Crystal, Space group, experiment, Functional, Elastic shear modulus [GPa], Elastic modulus (E) [GPa]
cubic MnCo, Pm-3m, -, DFT (r2SCAN), 119, 299
ScCu2Al, Fm-3m, -, DFT (r2SCAN), 57, 148
orthorhombic Ni2AlB2, Cmmm, -, DFT (r2SCAN), 100, 258
monoclinic MnIrP8, C2/c, -, DFT (PBEsol), 112, 272
orthorhombic ordered Sc0.5Al0.5N, Pmc21, -, DFT (r2SCAN), 57, 152
orthorhombic Y3GaTe6, Cmc21, -, DFT (r2SCAN), 21, 54
AcMg2Si2, P4/mmm, -, DFT (PBEsol), 51, 122
orthorhombic Cs2CrTe2, Ibam, -, DFT (r2SCAN), 4, 12
orthorhombic Rb2Li2Mg3H3F7, Immm, -, r2SCAN+rVV10, 44, 106
rhombohedral Zn2Ga3RhO8, R-3m, -, DFT (r2SCAN), 82, 216
HfTa2Nb5, P4/mmm, -, DFT (r2SCAN), 27, 76
Li3NiIr5Zn, Cm, -, DFT (PBEsol), 81, 211
Sc4CN3, Pm-3m, -, DFT (r2SCAN), 140, 341
cubic Bi2O3 (bismuth oxide), Pa-3, "Bi2O3 (β (tetragonal)): Young's modulus = 90 GPa (490 nm film on fused quartz, (021) oriented, nanoindentation)", DFT (r2SCAN), 17, 44
orthorhombic TcIrSi3, Pbcn, -, DFT (PBEsol), 126, 319
rhombohedral OsIr3Al4, R-3m, -, DFT (r2SCAN), 151, 378
monoclinic ScMo2O6, P21, -, r2SCAN+U, 96, 250
CaAu2, Imma, -, DFT (PBEsol), 17, 48
laurite (ruthenium disulfide), -, -, DFT (r2SCAN), 132, 319
tetragonal NdAg2Ge2, I4/mmm, -, DFT (r2SCAN), 48, 122
YCuO3, Cmme, -, r2SCAN+U, 41, 112
BaC6Te, R3c, -, DFT (r2SCAN), 12, 32
BSO4F, R3, -, DFT (r2SCAN), 20, 49
Ba7Ir6O19, C2/m, -, DFT (r2SCAN), 48, 125
Mg2HfTiN4, R-3m, -, DFT (PBEsol), 148, 357
hexagonal YMg3N3, P63/mmc, -, DFT (r2SCAN), 95, 230
tetragonal Ca5Zn4V6O24, I4122, -, r2SCAN+U, 49, 128
rhombohedral Ca7Si16O39, R-3, -, DFT (r2SCAN), 27, 66
ScFeSi3, I4mm, -, DFT (r2SCAN), 55, 145
Y2PtO5, C2/m, -, DFT (PBEsol), 51, 136
KFeS2, C2/c, -, DFT (r2SCAN), 11, 29
NbSi2P4, R3m, -, r2SCAN+D4, 37, 89